DFT results

1. hexagonal TaN (tantalum nitride) (P-6m2), freestanding 1.3-nm-thick (0001)-oriented thin film, 9 atomic planes, Ta termination on each side, ordered O adsorption on the top surface at 6.7 atoms nm⁻², [1-100] transport at 300 K: RPBE on rescaled r2SCAN geometries (remark: not checked against measurements; a slightly lower magnetic state may exist; for the clean film: functionals differ widely on its moments) ballistic conductance ratio G/G_clean (same crystallographic direction) 0.896
2. a-InGaZnO₄ (low density, 5.53 g/cc), O atom (neighbours Ga at 1.83 Å (which has 4 O), Zn at 1.98 Å (4 O), In at 2.16 Å (5 O), Zn at 2.49 Å (5 O)), quenched structure 6, no defects, broadening of 1 eV, energy axis shifted so the ZnO peak matches experiment: LAK with a full core hole on r2SCAN geometries (remark: such values missed their lab check; a learned potential made the glass) E_onset (O K-edge, σ = 0.25 Mb) 532.05 eV, spectral centroid Ec of the oxygen K-edge absorption in the range 528 to 548 eV 538.36 eV, O K-edge XANES peak energy (peak 1 of 2) 534.1 eV, photon energy of O K-edge absorption peak 2 of 2 537.8 eV
3. amorphous In-Ga-Zn-O (In:Ga:Zn = 3:2:1), nearest metal to an H on metal at an O vacancy holding two H (charge 0): DFT-r2SCAN (remark: such values missed their lab check; a learned potential made the glass; some sites include a lasting rearrangement of the glass) mean absolute ⁷¹Ga quadrupolar coupling constant C_Q over 9 sites where that atom is Ga 16.5 MHz, min abs(C_Q) of ⁷¹Ga for 9 sites with Ga as that atom 4.6 MHz, largest absolute ⁷¹Ga NQCC (C_Q) across 9 sites where that atom is Ga 38.1 MHz, standard deviation (1σ) of the magnitude of the ⁷¹Ga quadrupolar coupling constant C_Q over 9 sites where that atom is Ga 10.7 MHz
4. monoclinic HfO2 (P21/c), Si on Hf's site next to Zr on Hf's site, charge +1, spin 1/2, about C1 symmetry, nucleus: O with 3 Hf at 2.04 to 2.14 Å, 2.7 Å from the atom with the most spin: DFT-HSE06 ¹⁷O isotropic hyperfine coupling constant -5.64 MHz, anisotropic part b of the ¹⁷O hyperfine interaction (A∥ = a_iso + 2b) -5.21 MHz, eQV_zz/h at the ¹⁷O nucleus 0.62 MHz, η 0.79, local spin population from Voronoi analysis 0.029 electrons, atomic s spin population ρs (PAW sphere) 0.001 electrons
5. Si/Ti-terminated Ti₅Si₃(0001) with adsorbed Ti(CH₃CH(CH₃)O)4: rev-vdW-DF2 shortest Ti_ads–Ti_surf distance 2.94 Å, shortest O-Ti distance (adsorbate O, surface Ti) 2.01 Å, longest C-C bond length in the adsorbate 1.53 Å, length of the longest Ti-O bond within the adsorbed species 1.95 Å, length of the longest C-O bond within the adsorbed species 1.47 Å
6. WC (P-6m2), Zr migration by the vacancy mechanism, on W's site, paired with a vacancy of W, rich limits set by the pure elements or spontaneous vacancies, ignoring other compounds: optB86b-vdW on r2SCAN geometries (remark: the same calculation in r2SCAN missed its lab check; may not be converged with the cell's size; diffusion in real samples may be far faster) W-rich activation energy for diffusion via equilibrium vacancies 9.82 eV, C-rich activation energy for diffusion via equilibrium vacancies 9.33 eV
7. Si3N4 on the polar faces of Al0.25Ga0.75N, Al atom (bonded to 3 N at 1.85 to 1.89 Å; 2.0 Å from the defect's centre; 5.8 Å into the Al0.25Ga0.75N from the interface at the metal face (0001) of Al0.25Ga0.75N) at an N vacancy (charge +1; 5.8 Å into the Al0.25Ga0.75N from the interface at the N face (000-1) of Al0.25Ga0.75N) in a stack: r2SCAN ΔSCF on HSE06 geometries (remark: atoms' shifts narrowly missed their lab check; one small model of the interface; the frozen core made Al's shifts 12% off in test molecules) Al 2p core-level shift relative to the same atom in the defect-free structure 0.56 eV
8. reaction Mo((CH3)3CN)2Cl2* → Mo((CH3)3CN)2Cl* + Cl* on Mo(110) precovered with 3.4 C2H5 per nm², supercell area of 1.75 nm²: r2SCAN+rVV10//rev-vdW-DF2 (remark: the same calculation in rev-vdW-DF2 missed its lab check on clean surfaces' barriers; it may split as it lands; the saddle has no imaginary mode on a rigid slab) Ea from the adsorbed reactant 0.06 eV
9. AlClI adsorbed on Al/Cu-terminated η2-CuAl(001) (axes b < c < a): rev-vdW-DF2 (remark: this method missed its lab check) ΔEf [Al(s), HCl(g), HI(g), H₂(g) reference] -3.35 eV
10. Ge dangling bond (backed by two Si and one Ge) with Sb in place of the Ge near the interface of SiO2 on relaxed Si0.5Ge0.5(001), at a depth of 0.9 Å in the Si₀.₅Ge₀.₅ from interface 1: DFT-r2SCAN (remark: one site in one model; one charge is only metastable; the same calculation in HSE06 missed its lab check) energy of the +1/0 transition level relative to the valence-band edge of Si₀.₅Ge₀.₅ -1.61 eV
11. heavily doped ZnSe (F-43m) with 3.12% substitution of Zn by Na ([Na] = 6.9×10²⁰ cm⁻³), regularly spaced neutral dopants, constrained to the pristine r2SCAN cell, no SO coupling: DFT-r2SCAN (remark: the same calculation in HSE06 missed its lab check) optical band gap widening 0.283 eV, optical effective mass of the valence-band holes 0.779 m_0, bare plasma frequency ωp 1.10 eV
12. reaction Ir(Me-amd)(CO)2* → Ir(CO)2* + Me-amd* on Ir(111) precovered with 6.2 CH3 per nm², 1.61 nm² cell, Me-amd: N,N'-dimethylacetamidinate: harmonic transition-state theory on RPBE//rev-vdW-DF2 (remark: a lower path may have been missed; the saddle is mainly another motion than the bond's breaking; may be too fast, as any rise to the separated fragments isn't counted; the reactant is unbound in this method, so this means little) lg(k_fwd/s⁻¹) at 200 °C -9.1, lg(k_fwd/s⁻¹) at 300 °C -5.5, lg(k_fwd/s⁻¹) at 400 °C -3.0
13. α-cristobalite SiO₂ (101) with silanol number αOH = 4.9 nm⁻² (single silanols), C atom (in C4H13N2O3Si; bonded to 3 H and N; one of 4 alike) of the adsorbed product of the step O-SiH(NMe2)2* + O3 → O-Si(NMe2)2(OOOH)* (earlier: SiH(NMe2)3 binds at O-H and loses NMe2 as HNMe2), adsorption density 0.61 nm⁻²: r2SCAN ΔSCF on r2SCAN+rVV10 geometries (remark: not checked against measurements; the product may have lower forms) C 1s core-electron binding energy shift (ΔCEBE) from C attached to 3 H and one N in gaseous (Me2N)3SiH 0.04 eV, ΔBE_initial(C 1s) vs. C bonded to 3 H and N in SiH(NMe2)3(g) 0.69 eV, ΔEFS, final-state part of the C 1s CLS referenced to C bound to 3 H and N in gaseous HSi(NMe2)3 -0.65 eV
14. Mn substituting for Si at the Σ5 (310)[001] symmetric tilt grain boundary in fluorite CoSi2, 1.12 solute atoms per nm²: r2SCAN + Landauer transport (remark: this method missed its lab check on pure metals' clean boundaries; a lower structure may exist; what a magnetic solute adds depends strongly on the functional; may not be converged) RA_doped − RA_clean 0.22 fΩ m², specific resistance 2.57 fΩ m², ⟨R⟩, average electron reflection probability 67.2 %, Landauer G/A 0.2610 ×10¹⁵ S/m²
15. otherwise hydrogen-covered germanium (110) face, band of the bend of GeH bonded to three Ge (4 modes per cell) beside the reacting site before the step Si2H6(g) → Si2H5* + H* (at two bonded surface atoms (bare Ge and bare Ge)), 1.4 nm² surface cell: DFT-PBEsol (remark: not checked against measurements) infrared band strength per cell for out-of-plane polarisation 1.9 km/mol
16. reaction Rh(C2H4)2(Cp)* → Rh(C2H4)2* + (Cp)* on Rh(111) precovered with 3.8 NH per nm², supercell area of 1.57 nm²: harmonic transition-state theory on RPBE//rev-vdW-DF2 (remark: any barrier to entering the layer is left out; only an estimate, as no saddle converged; may be too fast, as any rise to the separated fragments isn't counted) log10 of the reactive sticking coefficient at 300 °C, neglecting site blocking by the layer -20.6